Simulation summary

formula	space group	system	method	result
BAlN2	P-4m2	-	PBE	unit-cell edge length a 2.813 Å; c-axis length 4.142 Å; density 3.334 g cm⁻³; mean nearest-neighbour distance 1.703 Å
intermetallic CoAg$_2$Al$_3$	P3m1	-3% uniaxial deformation along [1$\bar{1}$00]	PBE	unit-cell edge length a 2.836 Å; c-axis length 12.88 Å; density 6.429 g cm⁻³; mean nearest-neighbour distance 2.609 Å; shortest center-to-vertex distance in the Al coordination polyhedron 2.425 Å; largest Al–ligand distance in the first coordination shell 2.942 Å